DFT results

HSE06+D3 gives Cs6As2Se7 in P21/m a formation energy of -1.01 eV/atom.
r²SCAN predicts that BaO in P4/nmm has a formation energy of -2.65 eV/atom. Experimentally, BaO (NaCl type, Fm-3m) has a formation enthalpy of -553.5 kJ/mol, or -2.868 eV/atom (298 K).
r²SCAN gives TaGeSb in P4/nmm a formation energy of -0.21 eV/atom.
r2SCAN+rVV10 predicts that PdHg₂Ag₂F₁₈ in P3̄ has a formation energy of -1.19 eV/atom.
r2SCAN+rVV10 gives CaMgTe2 in R-3m a formation energy of -1.44 eV/atom.
r2SCAN+rVV10 predicts that TeSeO₄ in P2₁ has a formation energy of -0.94 eV/atom.
r2SCAN+rVV10 predicts that Cd₂Ca₈As₂S₇ in R3̄m has a formation energy of -1.99 eV/atom.
r²SCAN predicts that OsSi in Pm-3m has a formation energy of -0.35 eV/atom. Experimentally, OsSi (P213) has a formation enthalpy of -65.2 kJ/mol (298 K).
HSE predicts that CdCaO₂ in Pnma has a formation energy of -1.94 eV/atom.
r2SCAN+rVV10 gives CuPSe₂ in P2₁/c a formation energy of -0.18 eV/atom.
r²SCAN gives Nb₂BiO₆ in Pnma a formation energy of -2.43 eV/atom.
r2SCAN+rVV10 gives Ti₂PbK₂O₆ in I4/mmm a formation energy of -2.61 eV/atom.
r²SCAN gives WLa₂O₆ in Ccce a formation energy of -3.26 eV/atom. When WLa2O6 (phase not stated) is measured, the formation enthalpy is -2807 kJ/mol, or -3.233 eV/atom.
r2SCAN+rVV10 predicts that ReZnSbO₇ in P3̄ has a formation energy of -1.67 eV/atom.
r2SCAN+rVV10 gives Bi₂AgTe₄ in R3̄m a formation energy of -0.17 eV/atom.
r²SCAN gives Zn2As2O7 in C2/c a formation energy of -1.48 eV/atom.
vdW-DF-cx predicts that AuNiTi in P4/nmm has a formation energy of -0.48 eV/atom.
GGA-PBEsol predicts that PaV2Si2C in P4/mmm has a formation energy of -0.70 eV/atom.
r²SCAN predicts that Rh₃ReW₂ in P2/c has a formation energy of -0.20 eV/atom.
r2SCAN+rVV10 gives PoO₂ in Fm3̄m a formation energy of -1.10 eV/atom. Experimentally, it has a formation enthalpy of -60 kcal/mol (298 K).
r²SCAN gives AuNb₂B₃ in Cmcm a formation energy of -0.63 eV/atom.
r2SCAN+rVV10 gives Ir₂Nb in P4/mcc a formation energy of -0.17 eV/atom.
r²SCAN predicts that Ru₄Ca₃Ge₄ in I4̄3m has a formation energy of -0.56 eV/atom.
optB86b-vdW gives Na₂C₁₃(BH₄) in P3 a formation energy of -0.10 eV/atom.